When the (10-10) face of hexagonal MoN (P63/mmc, no. 194) (t_film = 9.8 Å) is calculated with DFT (PBEsol), the electronic density of states near the Fermi level (within about 0.2 eV) is 0.482 states/eV per atom.
We ran r2SCAN meta-GGA on the (0 0 1) face of alpha-ReCsO4 (t_film = 14.7 Å) and found that its ionisation energy is 7.68 eV.
When the (0 1 0) face of monoclinic Al6P2As3Sb (Cm, no. 8) (t_film = 18.2 Å) is calculated with DFT (PBEsol) (remark: doubtful: it includes the strain energy of another functional's geometry), the surface energy per unit area is 0.74 J/m².
When the (1 1 1) face of L12 Fe3Al (t_film = 6.2 Å) is calculated with DFT-LDA, the magnetization M is 1.77 μ_B/atom.